Calculated properties

Task: estimate the r²SCAN result for the ZrScGe₄ (010) surface (Amm2) (7.6 Å film).
Answer: mean density of states in a window of roughly ±0.2 eV centred on E_F 0.657 states/eV per atom

Task: estimate the r2SCAN+SOC result for the Hf₂ScN₃ (10-10) surface (P-3m1) (13.7 Å film).
Answer: mean density of states in a window of roughly ±0.2 eV centred on E_F 0.299 states/eV per atom

Task: estimate the r²SCAN result for the (110) surface of Ta5Nb3 (P4/mmm) (9.3 Å film) (remark: doubtful).
Answer: mean density of states in a window of roughly ±0.2 eV centred on E_F 1.177 states/eV per atom

Task: estimate the r²SCAN result for the W₂NbTa (110) surface (Fm-3m) (6.8 Å film).
Answer: mean density of states in a window of roughly ±0.2 eV centred on E_F 0.923 states/eV per atom

Q: What does WC give for the Pt₅Co (10-10) surface (P-62m) (4.1 Å film)?
A: The mean density of states in a window of roughly ±0.2 eV centred on E_F is 1.863 states/eV per atom, the spin polarisation of the electronic states near the Fermi level is -27.20 % and the maximum atom-resolved spin moment is 2.067 μ_B.

Q: What does HSE06 give for the (11-20) surface of Mg2Pd4In3 (P-3m1) (6.8 Å film)?
A: The mean density of states in a window of roughly ±0.2 eV centred on E_F is 0.319 states/eV per atom.

Q: What does v2-sregTM give for the (100) surface of HfPdNi (I4mm) (8.2 Å film)?
A: The mean density of states in a window of roughly ±0.2 eV centred on E_F is 0.560 states/eV per atom.

Q: What does r²SCAN give for the PdPt₈ (110) surface (I4/mmm) (5.9 Å film)?
A: The mean density of states in a window of roughly ±0.2 eV centred on E_F is 1.745 states/eV per atom.